crystal & space group & case & method & remark & result \\
\hline
Sn3Ge8Si3 & Cm & Ga substituting for Ge (site 5 of 8), 1 in 16 & r²SCAN & - & average DOS within approximately ±0.4 eV of the Fermi level 0.123 states/eV per atom \\
Ca2MgPt4Ge3 & C222 & neutral Pt vacancy (site 2 of 3), 30-atom cell & vdW-DF2 & - & average DOS within approximately ±0.4 eV of the Fermi level 0.477 states/eV per atom \\
NbW$_4$S$_{10}$ & Cm, #8 & - & DFT-LDA & - & average DOS within approximately ±0.4 eV of the Fermi level 0.247 states/eV per atom \\
ScTi$_2$InC & P4/mmm, #123 & - & r²SCAN & - & average DOS within approximately ±0.4 eV of the Fermi level 0.650 states/eV per atom \\
In2S & R-3m & Cd substituting for In (3-fold site), 1 in 16 & GGA-PBEsol & - & average DOS within approximately ±0.4 eV of the Fermi level 0.307 states/eV per atom \\
Ge$_9$C & Cm, #8 & neutral Ge vacancy (site 4 of 5), 30-atom supercell & DFT-LDA & - & average DOS within approximately ±0.4 eV of the Fermi level 0.238 states/eV per atom \\
SrCu$_2$O$_3$ & Cmmm, #65 & Au-for-Cu substitution, site fraction 1/12 & HSE & - & average DOS within approximately ±0.4 eV of the Fermi level 0.215 states/eV per atom \\
La$_5$Sn$_2$O$_{12}$ & C2/m, #12 & - & HSE & - & average DOS within approximately ±0.4 eV of the Fermi level 0.699 states/eV per atom \\
Si3C & P-3m1 & neutral Si vacancy (next to 4 Si), 32-atom cell & GGA-PBEsol & - & average DOS within approximately ±0.4 eV of the Fermi level 0.199 states/eV per atom \\
tin ditelluride (SnTe$_2$) & C2/m, #12 & Bi-for-Te substitution, site fraction 1/16 & DFT-LDA & - & average DOS within approximately ±0.4 eV of the Fermi level 0.529 states/eV per atom \\
ordered TiCl$_{1.5}$I$_{1.5}$ & Amm2, #38 & Sn-for-Ti substitution, site fraction 1/8 & rVV10 & - & average DOS within approximately ±0.4 eV of the Fermi level 0.693 states/eV per atom; DOS spin polarization near E$_F$ 26.69 %; total magnetic moment per cell 1.994 μB; largest atomic spin magnetic moment 0.809 μB \\
CrFe$_5$Ni$_6$ & C2/m, #12 & - & GGA-PBEsol & doubtful & average DOS within approximately ±0.4 eV of the Fermi level 0.943 states/eV per atom; DOS spin polarization near E$_F$ -26.76 %; polycrystalline shear modulus in the Voigt-Reuss-Hill approximation 107.9 GPa; Hill Young's modulus E$_H$ 276.3 GPa; largest atomic spin magnetic moment 2.525 μB; Poisson's ratio (Hill) 0.280 \\
TaNb$_2$WS$_8$ & Imm2, #44 & - & HSE06+D3(BJ) & - & average DOS within approximately ±0.4 eV of the Fermi level 0.432 states/eV per atom \\
Mg$_6$LaSc & P4/mmm, #123 & W-for-Sc substitution, site fraction 1/4 & r2SCAN+rVV10+SOC & - & average DOS within approximately ±0.4 eV of the Fermi level 0.568 states/eV per atom \\
Sc$_2$IrCo$_3$ & R$\bar{3}$m, #166 & - & PBEsol+SOC & - & average DOS within approximately ±0.4 eV of the Fermi level 1.273 states/eV per atom \\
CoPd & P3m1 & Zn substituting for Co (site 1 of 6), 16.7% Zn & LDA+SOC & - & average DOS within approximately ±0.4 eV of the Fermi level 1.153 states/eV per atom; total magnetic moment per cell 9.793 μB; largest atomic spin magnetic moment 1.786 μB; largest single-atom μ$_{orb}$ (magnitude) 0.108 μB \\
1T'-tantalum ditelluride & C2/m, #12 & As-for-Te substitution (site 2 of 3), site fraction 1/18 & HSE06+D3(BJ) & doubtful: the cells may differ in a second way, such as a distortion that only some of them made, so their differences needn't come from the stated change & average DOS within approximately ±0.4 eV of the Fermi level 0.272 states/eV per atom \\
Hf$_5$Ga$_2$Sb & Fmmm, #69 & - & rev-vdW-DF2 & - & average DOS within approximately ±0.4 eV of the Fermi level 1.003 states/eV per atom \\
Rb$_2$TaF$_2$Br$_4$ & C2/m, #12 & Te-for-Br substitution (site 2 of 2), site fraction 1/16 & TASK & - & average DOS within approximately ±0.4 eV of the Fermi level 0.257 states/eV per atom \\
Sn$_2$SiGe$_3$ & Pmm2, #25 & P-for-Ge substitution (next to 2 Ge and 2 Si), site fraction 1/12 & r2SCAN+SOC & - & average DOS within approximately ±0.4 eV of the Fermi level 0.177 states/eV per atom \\
SrPtIn$_4$ & Cmcm, #63 & - & GGA-PBEsol & - & average DOS within approximately ±0.4 eV of the Fermi level 0.370 states/eV per atom \\
La$_6$Pd$_{13}$Zn$_4$ & Im$\bar{3}$m, #229 & Pt-for-Pd substitution (6-fold site), site fraction 1/26 & HSE & - & average DOS within approximately ±0.4 eV of the Fermi level 0.325 states/eV per atom \\
WMoSn & I4/mmm, #139 & neutral Sn vacancy, 30-atom supercell & r²SCAN & - & average DOS within approximately ±0.4 eV of the Fermi level 0.471 states/eV per atom \\
Ba$_2$IrPtGe & P4/nmm, #129 & - & r2SCAN+SOC & - & average DOS within approximately ±0.4 eV of the Fermi level 0.388 states/eV per atom \\
Ca$_2$Pt$_7$ZnP$_3$ & I$\bar{4}$m2, #119 & Au-for-Pt substitution (site 1 of 4), site fraction 1/14 & r2SCAN+SOC & - & average DOS within approximately ±0.4 eV of the Fermi level 0.303 states/eV per atom \\
hcp cobalt & - & substitutional Na, site fraction 1/36 & r²SCAN & - & average DOS within approximately ±0.4 eV of the Fermi level 0.865 states/eV per atom; DOS spin polarization near E$_F$ -68.37 %; total magnetic moment per cell 60.12 μB; largest atomic spin magnetic moment 1.868 μB \\
Ti$_2$Si$_2$MoC$_5$ & P3m1, #156 & - & SCAN & - & average DOS within approximately ±0.4 eV of the Fermi level 0.309 states/eV per atom \\
ordered CaMg$_{0.5}$Zn$_{1.5}$ & P6$_3$/mmc, #194 & neutral Mg vacancy, 36-atom supercell & GGA-PBEsol & - & average DOS within approximately ±0.4 eV of the Fermi level 0.572 states/eV per atom \\
AuCu$_5$ & P$\bar{6}$2m, #189 & - & AM05 & - & average DOS within approximately ±0.4 eV of the Fermi level 0.312 states/eV per atom \\
LaCu2Sb2Se2O4 & I4/mmm & - & r2SCAN+rVV10 & - & average DOS within approximately ±0.4 eV of the Fermi level 0.263 states/eV per atom \\
Co$_2$Pt$_5$Ni$_5$ & C2/m, #12 & neutral Co vacancy, 36-atom supercell & r2SCAN+rVV10 & - & average DOS within approximately ±0.4 eV of the Fermi level 0.931 states/eV per atom; DOS spin polarization near E$_F$ -61.24 %; total magnetic moment per cell 29.14 μB; largest atomic spin magnetic moment 2.256 μB \\
Ta7Ir & Pm-3 & - & GGA-PBEsol & - & average DOS within approximately ±0.4 eV of the Fermi level 0.867 states/eV per atom \\